First-principles data

orthorhombic Hg3SSeTe (space group No. 44) was studied in PET-OMAD-S (machine-learned potential) (remark: without LO-TO splitting), where its highest Γ-point phonon frequency equals 218 cm^-1. When TiAl (γ, P4/mmm) is measured, the bulk modulus is 110 GPa (298 K). gamma TiAl was studied in r2SCAN, where its bulk modulus K equals 120 GPa. Measurements on unstrained ZnS (wurtzite, P63mc) find a size of the birefringence of 0.02. Measurements on unstrained ZnS (zinc blende, F-43m) find an electronic permittivity of 5.1. Measurements on unstrained ZnS (zincblende, F-43m) find a refractive index of 2.37 (average index). zinc-blende ZnS (+1% biaxial strain in the (001) plane) was studied in PBEsol, where its frequency of the lowest Γ-point optical mode (negative values denote imaginary frequencies) equals 274.8 cm^-1, its one-third of the trace of the high-frequency dielectric tensor equals 6.071, its directionally averaged long-wavelength refractive index equals 2.464 and its optical birefringence (extraordinary minus ordinary) equals -0.018. cubic Ba2AgO6I (space group No. 225) (at 6 GPa) was studied in PBEsol, where its lattice parameter a equals 8.277 Å, its density ρ equals 7.091 g/cm³, its mean nearest-neighbour distance equals 2.141 Å, its smallest first-neighbour distance of barium equals 2.931 Å, its maximum first-shell bond length around barium equals 2.931 Å and its volume strain ε_V equals -4.920 %. Ga3AlSb4 (space group Cm) (Cm order with 46% unlike pairs) was studied in PBEsol, where its density ρ equals 5.223 g/cm³, its mean nearest-neighbour distance equals 2.649 Å, its lattice parameter a equals 15.01 Å, its b-axis length equals 8.665 Å, its unit cell dimension c equals 7.502 Å and its lattice parameter β (conventional cell) equals 109.5 degrees. rhombohedral GeS (space group No. 160) (-2% biaxial strain in the (0001) plane) was studied in LDA (remark: without LO-TO splitting), where its highest Γ-point phonon frequency equals 161 cm^-1. Within r2SCAN, monoclinic RhCoPt2 (space group No. 12) is found to have a density of states within about 0.2 eV of the Fermi energy of 0.923 states/eV per atom, an average band velocity magnitude at E_F of 3.951 10⁵ m/s, a spin polarization ratio near the Fermi energy of -33.17 % and a highest spin moment of any atom of 2.226 μB. monoclinic TaW4 (space group No. 12) (+2.4% biaxial strain in the (001) plane) was studied in EAM (force field), where its energy difference ΔE with respect to the unstrained lattice equals 28.62 meV per atom and its mean in-plane stress σ_∥ (positive = tensile) equals 11.50 GPa. rhombohedral IrRu (space group No. 166) was studied in rSCAN, where its calculated energy gap equals 0.00 eV. Within PBEsol, tetragonal La2CdO4 (space group No. 139) (at 4 GPa) is found to have a lattice parameter a of 4.191 Å, a unit cell dimension c of 11.84 Å, a density ρ of 7.257 g/cm³, a mean nearest-neighbour distance of 2.273 Å and an average La-site bond length (4 nearest neighbors) of 2.405 Å. Within PBE, cubic ordered Zn0.5Cd0.5 (space group No. 227) is found to have a calculated energy gap of 0.00 eV. Within r2SCAN, hexagonal BN (space group No. 194) is found to have an effective mass of electrons of 0.58 m0. Within rSCAN, B11 TiAg (space group P4/nmm) (+1.6% biaxial strain in the (110) plane) is found to have a calculated energy gap of 0.00 eV. TiCoIrAl (space group Pmmm) (-2% biaxial strain in the (010) plane) was studied in PBE (remark: doubtful), where its energy difference ΔE with respect to the unstrained lattice equals 12.83 meV per atom. 2H-CuGaO2 (space group P63/mmc) was studied in MACE-MPA-0 (machine-learned potential), where its polycrystalline shear modulus in the Voigt-Reuss-Hill approximation equals 50.71 GPa, its Hill Young's modulus E_H equals 134.7 GPa, its elastic stiffness coefficient c11 equals 190.6 GPa, its elastic stiffness coefficient c12 equals 69.22 GPa, its elastic stiffness coefficient c13 equals 82.60 GPa and its elastic stiffness coefficient c33 equals 394.7 GPa. Within rev-vdW-DF2, monoclinic ordered PdSe1.5S0.5 (space group No. 4) (-0.75% biaxial strain in the (001) plane) is found to have a maximum first-shell bond length around selenium of 2.486 Å and an out-of-plane strain normal to (001) of 1.781 %. Within MACE-MPA-0 (machine-learned potential), hexagonal AgInSn2 (space group No. 187) is found to have a volume of 27.1 Å³ per atom. HfZrSi4 (space group Pmma) was studied in PET-OMAD-S (machine-learned potential), where its volume equals 16.1 Å³ per atom. Within PBEsol, a freestanding sheet of MoO3 (+0.5% biaxial strain in its plane) is found to have a mean nearest-neighbour distance of 1.762 Å, a z_max − z_min of the atomic positions of 6.237 Å and a smallest first-neighbour distance of molybdenum of 1.673 Å. Within PBE+U, GdCr3B4O12 (space group R32) is found to have a highest spin moment of any atom of 6.850 μB. Within PBE+D3(BJ), Hf2TaS5Se (space group Cm) (+3% biaxial strain in the (001) plane) is found to have a density of states within about 0.2 eV of the Fermi energy of 0.319 states/eV per atom, an energy difference ΔE with respect to the unstrained lattice of 11.06 meV per atom and a mean in-plane stress σ_∥ (positive = tensile) of 2.676 GPa. LiAlH4 (space group I41/a) (-1% uniaxial strain along [001]) was studied in LAK, where its effective mass of electrons equals 0.56 m0. Within PBEsol, rhombohedral MgTi4O8 (space group No. 166) (+1.5% biaxial strain in the (0001) plane) is found to have a lattice parameter a of 6.044 Å, a unit cell dimension c of 13.92 Å, a density ρ of 3.888 g/cm³, a mean nearest-neighbour distance of 2.007 Å, a smallest first-neighbour distance of magnesium of 2.162 Å and a maximum first-shell bond length around magnesium of 2.162 Å. Experiment gives ZnSe (zincblende, F-43m) a bulk modulus of 62.4 GPa. wurtzite ZnSe (space group P63mc) was studied in LDA, where its bulk modulus K equals 69 GPa. Within WC, rhombohedral NiZnTi2O6 (space group No. 146) (-3% uniaxial strain along [1-100]) is found to have a calculated energy gap of 1.16 eV. Within PBE, tetragonal PbSiGe2 (space group No. 115) is found to have a volume of 27.0 Å³ per atom. Within PBEsol, Mo2GaC MAX phase (-0.75% biaxial strain in the (0001) plane) is found to have a density of states within about 0.2 eV of the Fermi energy of 0.552 states/eV per atom, an energy difference ΔE with respect to the unstrained lattice of 0.952 meV per atom and a mean in-plane stress σ_∥ (positive = tensile) of -1.537 GPa. SiGe (space group Cm) (-0.8% biaxial strain in the (010) plane) was studied in PBE, where its frequency of the lowest Γ-point optical mode (negative values denote imaginary frequencies) equals 87.75 cm^-1. Within WC, Cd2InSbO2 (space group I4/mmm) (at 2.5 GPa) is found to have a volume of 18.0 Å³ per atom. Within MACE-MPA-0 (machine-learned potential), monoclinic MnFeNi2 (space group No. 12) (remark: not the ground state) is found to have a bulk modulus K of 144 GPa. Sn3SSe2 (space group Immm) was studied in PET-MAD-S 1.6 (machine-learned potential), where its bulk modulus K equals 51 GPa. Within PBE+D3(BJ), tetragonal PbSrGe2O6 (space group No. 123) is found to have a bulk modulus K of 152 GPa.